Simulation summary

| Crystal | Symmetry | Method | Remark | Result |
|---|---|---|---|---|
| Sn9Si | I-4 | hybrid DFT (HSE06) | - | DOS near E_F (about ±0.4 eV) 0.028 states/eV per atom; highest Γ-point phonon frequency of the simulation cell 324.3 cm-1 |
| TaV3WRu | Imm2, no. 44 | DFT (LDA) | - | DOS near E_F (about ±0.4 eV) 0.712 states/eV per atom |
| CaPdRuGe2 | I-4m2, no. 119 | DFT (r2SCAN) | - | DOS near E_F (about ±0.4 eV) 0.377 states/eV per atom |
| V6GeSn5 | P3m1, no. 156 | r2SCAN+rVV10 | doubtful: the run may have ended in a false, metastable or unconverged electronic or spin state | DOS near E_F (about ±0.4 eV) 0.750 states/eV per atom; spin polarization near the Fermi level 15.10 %; maximum atom-resolved spin moment 2.082 μ_B |
| In2CuGa3O6 | C2/m, no. 12 | HSE12s | - | DOS near E_F (about ±0.4 eV) 0.167 states/eV per atom; energy of mixing ΔE_mix (reference states: CuGaO2 and InGaO2, both in space group R-3m) 126.0 meV per atom |
| V3Mo | C2/m, no. 12 | DFT (LDA) | - | DOS near E_F (about ±0.4 eV) 1.234 states/eV per atom |
| AuCaSb | F-43m | DFT-PBEsol | - | DOS near E_F (about ±0.4 eV) 0.106 states/eV per atom; highest Γ-point phonon frequency of the simulation cell 207.7 cm-1 |
| Ga6AsP2Sb3 | C2/m, no. 12 | DFT-PBEsol | - | DOS near E_F (about ±0.4 eV) 0.420 states/eV per atom |
| HfVO4 | I41md, no. 109 | DFT-PBEsol | - | DOS near E_F (about ±0.4 eV) 0.355 states/eV per atom; spin polarization near the Fermi level 93.58 %; modulus of rigidity (Hill average) 99.85 GPa; VRH Young's modulus 260.8 GPa; highest Γ-point phonon frequency of the simulation cell 795.0 cm-1; maximum atom-resolved spin moment 0.847 μ_B |
| Sc2Ge2Se7 | C2/m, no. 12 | DFT-PBEsol | - | DOS near E_F (about ±0.4 eV) 0.234 states/eV per atom; modulus of rigidity (Hill average) 17.97 GPa; VRH Young's modulus 47.16 GPa; ν_H 0.312; longitudinal acoustic velocity (polycrystalline average) 3.819 km/s; transverse wave speed c_T in a polycrystalline solid 1.997 km/s |
| PdNiP | P-62m, no. 189 | HSEsol | - | DOS near E_F (about ±0.4 eV) 0.323 states/eV per atom |
| Ta2ZnAl | Amm2, no. 38 | BEEF-vdW | - | DOS near E_F (about ±0.4 eV) 0.501 states/eV per atom |